Simulation summary

| Compound | Symmetry | System | Theory | Mean outward relaxation of the nearest neighbours around the defect [Å] | Maximum atomic displacement in the host lattice [Å] |
|---|---|---|---|---|---|
| Si6C5Ge | #8 | neutral silicon-on-carbon antisite defect (site 5 of 5), 24-atom cell | DFT (PBE) | 0.232 | 0.258 |